DFT results

formula  space group  system  functional  remark  result
orthorhombic Co5IrSc6  Cmmm  (010) slab, 6.6 Å thick  PBEsol+DMFT  -  largest paramagnetic-state d-shell local moment at long times 0.498 Bohr magnetons; maximum short-time (τ = 0) d-shell moment 1.471 Bohr magnetons; quasiparticle mass renormalisation 1.586
trigonal SnGeSSe3  P3m1  bismuth at the germanium position (next to 6 Se), 1 of 6 replaced  BEEF-vdW  -  calculated E_gap (HOMO-LUMO) 0.000 eV
monoclinic titanium diselenide  C2/m  niobium at the titanium position, 1 of 12 replaced  rVV10  -  DOS within ~0.4 eV of EF 0.422 states/eV per atom
NdAsO4  I41/a  (001) surface, 5.7 Å film  r²SCAN+SOC  -  net spin moment 0.5 μB/atom
IrCoNiAl3  Amm2  -  DFT (PBEsol)  -  lowest zone-centre optic mode frequency (negative when imaginary) 110.7 cm-1
rhombohedral ZnPt2IrSc4  R-3m  lanthanum at the scandium position (8-fold site), 1 of 16 replaced  vdW-DF-C09  -  DOS within ~0.4 eV of EF 0.623 states/eV per atom
monoclinic TiZrN  C2/m  -  PET-OMat-S (machine-learned potential)  -  V/N 14 Å3/atom
monoclinic Bi2ZnO4  C2/m  (010) slab, 8.5 Å thick  r²SCAN+rVV10  -  ionisation energy 5.3 eV
D019 WIr3  P63/mmc  Al substituting for W, 1 in 6  r2SCAN meta-GGA  -  energy of substitution -1.0 eV
eta2-CuAl  -  bismuth at the aluminum position (next to 5 Al and 6 Cu), 1 of 15 replaced  r²SCAN+SOC  -  DOS within ~0.4 eV of EF 0.235 states/eV per atom
tetragonal indium phosphate  I-4  (100) slab, 5.2 Å thick  HSE12s  -  ionisation energy 9.7 eV
orthorhombic ordered Mg0.5Zn0.5Se  Pmn21  (100) slab, 10.2 Å thick  HSEsol  -  calculated Eg^dir 3.162 eV
CoCeGeH  -  (100) thin film, thickness ≈ 10 Å, Sm substituted for the outermost Ce  DFT (PBEsol)  -  vertical height h between the lowest and highest atoms 8.174 angstrom; minimum distance d_min from a substitution site to any atom in the rest of the slab 2.305 angstrom
orthorhombic Sn3InAg2Zr2  Fmmm  -  DFT (PBEsol)  -  DOS within ~0.4 eV of EF 0.454 states/eV per atom; G_Hill 31.93 GPa; VRH-averaged elastic modulus E 86.47 GPa; ω_max(Γ) of the simulation cell 210.5 cm-1; ΔE_mix vs. P4/mmm ZrAgIn2 and P4/mmm ZrAgSn2 -6.132 meV/atom; Voigt-Reuss-Hill Poisson ratio ν_VRH 0.354
Ba2Ag2S2Se  C2/m  -  r2SCAN meta-GGA  -  formation enthalpy -1.4 eV atom⁻¹
rhombohedral W2Ba3O9  R-3c  antimony at the tungsten position, 1 of 4 replaced  DFT (PBEsol)  -  energy of substitution 5.8 eV
InGa2Al5N8  Pmm2  neutral N vacancy (site 2 of 6), 32-atom cell  DFT-LDA  doubtful  total spin magnetic moment of the cell 0.000 Bohr magnetons; highest spin moment of any atom 0.000 Bohr magnetons
orthorhombic Mo6Nb5Ti  Immm  neutral niobium vacancy defect (site 3 of 3), periodic cell with 24 atoms  r2SCAN meta-GGA  -  DOS within ~0.4 eV of EF 0.935 states/eV per atom
TiAu2  I4/mmm  -  vdW-DF2  -  DOS within ~0.2 eV of EF 0.569 states/eV per atom; mean magnitude of the group velocity on the Fermi surface 2.636 10⁵ m/s; spin polarisation near the Fermi level 41.65 %; highest spin moment of any atom 0.420 Bohr magnetons
hexagonal Ga5Sr  P6/mmm  -  PET-OMAD-S (machine-learned potential)  -  lowest zone-centre optic mode frequency (negative when imaginary) 61.38 cm-1
AgCuF6  R-3  (11-20) surface, 5.2 Å film  HSE06 hybrid DFT  -  calculated Eg^dir 2.043 eV; highest spin moment of any atom 0.058 Bohr magnetons
metacinnabar (mercury sulfide)  -  manganese at the mercury position, 1 of 16 replaced  BEEF-vdW  -  calculated E_gap (HOMO-LUMO) 0.000 eV
tetragonal GaMnGe  I4/mmm  (100) slab, 7.8 Å thick  DFT-LDA  -  work function Φ 4.5 eV
Ti5TaC5  P-1  -  DFT (PBEsol)  doubtful: it relaxed to a cell whose proportions differ from the given one's by over 8%  DOS within ~0.4 eV of EF 0.356 states/eV per atom
monoclinic Al2In3AsSb4  C2  neutral indium vacancy defect (next to 4 Sb), relative to the pure elements, supercell of 30 atoms  HSE06 hybrid DFT  doubtful: it includes the strain energy of another functional's geometry  formation energy 3.4 eV
monoclinic NiTa2Ge  P21/m  (100) slab, 9.6 Å thick  DFT (PBEsol)  -  surface energy 2.7 J/m²
orthorhombic WHfSi  Pnma  ruthenium at the hafnium position, 1 of 8 replaced  HSE06 hybrid DFT  -  DOS within ~0.4 eV of EF 0.293 states/eV per atom
orthorhombic ScHI2  Cmcm  -  rVV10  -  V/N 24 Å3/atom
trigonal PtNi6Ge4  P3m1  indium at the germanium position (site 1 of 4), 1 of 12 replaced  r²SCAN+rVV10  -  energy of substitution 0.0 eV
monoclinic Nb2TiSnS8  Cm  2D form, 1 monolayer  HSE12  -  calculated band gap 0.0 eV
Sc7Te  Cmcm  Se substituting for Te, 1 in 4  DFT (PBEsol)  doubtful: it relaxed to a cell whose proportions differ from the given one's by over 8%  DOS within ~0.4 eV of EF 1.317 states/eV per atom
orthorhombic SnZnCoO4  Imma  neutral cobalt vacancy defect, relative to the pure elements, supercell of 28 atoms  r²SCAN+rVV10  -  formation energy 2.7 eV